Simulation summary

1. strontium nickel germanide (SrNi$_2$Ge$_2$) (I4/mmm, tetragonal), (101) face, 15.3 Å thick film: hybrid DFT (HSE06) WF 4.26 eV
2. Al$_2$In$_2$PSb$_3$ (P-4m2, tetragonal), neutral antisite Al on the P sublattice, 32-atom supercell, referenced to the pure elements: PET-OMat-S (machine-learned potential) E$_f$ 1.84 eV
3. Mn-Fe-Ir-Ga compound MnFeIr$_4$Ga$_8$ (C2/m, monoclinic): DFT (PBEsol) cell volume per atom 14.7 Å3/atom
4. Ba3NF3 (P21/m), (010) surface, 8.0 Å film: DFT (r2SCAN) surface energy σ 0.54 J/m2
5. rhodium nickel germanide (Rh$_2$NiGe) (Fm-3m, cubic), (110) face, 6.2 Å thick film: HISS WF 4.50 eV
6. titanium molybdenum carbide (Ti$_3$MoC$_3$) (Cmcm, orthorhombic), (001) face, 6.4 Å thick film: HSE12s (remark: doubtful: it includes the strain energy of another functional's geometry) surface energy σ 1.96 J/m2
7. As$_4$Ga$_3$In$_2$Sb (I-4m2, tetragonal): DFT-LDA calculated energy gap 0.00 eV
8. CaAg2Sn (Pmmn): HISS density of electronic states g(E) within roughly 0.2 eV on either side of the Fermi level 0.135 states/eV per atom
9. K4AgCl5 (I4), (100) surface, 14.3 Å film: hybrid DFT (HSE06) ionization potential (IP) 6.18 eV
10. copper chromium sulfide (Cu$_2$CrS$_4$), neutral antisite Cu on the S sublattice in a sheet, 28-atom supercell: N12-SX (remark: doubtful) ionization potential (IP) 5.66 eV
11. Sr-Pt-Ga-Al compound Sr$_2$Pt$_2$GaAl (Ibam, orthorhombic): DFT (PBEsol) bulk modulus 61 GPa
12. AsSc$_2$Se (P4/mmm, tetragonal), neutral antisite As on the Sc sublattice (next to 4 As and 2 Se), 32-atom supercell, referenced to the pure elements: hybrid DFT (HSE06) (remark: doubtful: it includes the strain energy of another functional's geometry) E$_f$ 5.03 eV
13. V-Cr compound V$_5$Cr$_4$ (I4/mmm, tetragonal), (100) face, 8.7 Å thick film: DFT (PBEsol) WF 4.17 eV
14. niobium selenide (Nb$_3$Se$_5$) (P1, triclinic), Cl substituting for Se (site 4 of 10), 1 in every 30 substituted: PET-MAD-S 1.6 (machine-learned potential) energy of substitution 0.13 eV
15. barium copper arsenide (BaCuAs) (Cmcm, orthorhombic): DFT (PBEsol) cell volume per atom 24.4 Å3/atom
16. W3As5Br (Cm), far pair: hybrid DFT (HSE06) density of electronic states g(E) within roughly 0.4 eV on either side of the Fermi level 0.366 states/eV per atom